Compound; Symmetry; System; Functional; Result
BAs; F-43m, no. 216; pure shear stress on the (001) plane in the [100] direction; r2SCAN meta-GGA; frequency of the softest non-translational phonon mode in a small supercell under 35% shear strain (negative values denote imaginary modes) 3.61 THz
TiSi2; Cmcm, no. 63; C49 structure, axes a < c < b, uniaxial tension along [001], other stresses relaxed; r2SCAN meta-GGA; "min. phonon freq. (10% tensile strain, small-supercell q-points, excl. Γ acoustic modes, imaginary if < 0) 3.37 THz; min. phonon freq. (12.5% tensile strain, small-supercell q-points, excl. Γ acoustic modes, imaginary if < 0) 2.36 THz"
ZnO; P63mc; wurtzite structure, in compression along [0001], other stresses relaxed; r2SCAN meta-GGA; lowest phonon frequency at 8% compressive strain (small-supercell wavevectors, translational modes excluded, negative if imaginary) 2.27 THz